Calculated properties

Al₂LuSi₂ [P3̄m1] by LDA => DOS near EF (about ±0.2 eV) 0.311 states/eV per atom
NbCrN [P4/nmm] by GGA-PBEsol => DOS near EF (about ±0.2 eV) 0.374 states/eV per atom